HfPt3Pd4 (Immm), (010) slab, 9.9 Å film
functional: r²SCAN+SOC
remark: doubtful: it includes the strain energy of another functional's geometry
specific surface energy: 2.04 J/m2

SiGeS4 (P21)
functional: rVV10
formation energy: -0.58 eV per atom